the (11-20) Sr4PtO6 surface [R-3c] was studied in r²SCAN+rVV10, where its surface energy γ equals 1.1 J/m².
the (001) Hf15TcO32 surface [Cm] was studied in DFT (r2SCAN), where its surface energy γ equals 1.2 J/m².
Within DFT (r2SCAN), the (10-11) thallous tungstate surface [P-3m1] (remark: perhaps lowered by a distortion) is found to have a surface energy γ of 0.1 J/m².
Within DFT (r2SCAN), the (102) surface of chalcopyrite InAlAs2 [I-42d] is found to have a surface energy γ of 0.7 J/m².
The (101) surface plane of Ga31O45(BO3) [P1] was studied in DFT (r2SCAN), where its surface energy γ equals 1.3 J/m².
the (01-12) La2MgAl3 surface [R-3m] was studied in r²SCAN+rVV10, where its surface energy γ equals 1.2 J/m².
the (100) BeCdGe2P4 surface [I-4] was studied in DFT (r2SCAN), where its surface energy γ equals 0.7 J/m².
the (001) Be2PbSnP4 surface [I-4] was studied in DFT (r2SCAN) (remark: may be polar), where its surface energy γ equals 1.0 J/m².
The (110) surface of LiAg15Al16Se8S24 [P1] was studied in DFT (r2SCAN), where its surface energy γ equals 0.6 J/m².
Within r²SCAN+rVV10, the (150) CaAu surface [Cmcm] is found to have a surface energy γ of 0.9 J/m².
Within r²SCAN+rVV10, the (001) disilver selenide surface [Pnma] (remark: perhaps lowered by a distortion) is found to have a surface energy γ of 0.6 J/m².
Within DFT (r2SCAN), the (001) surface of LuPt [Pnma] is found to have a surface energy γ of 1.4 J/m².